Computed values

Q: What does HSE06 hybrid DFT give for CoWAs2 (P63/mmc)?
A: The calculated band gap is 0.0 eV.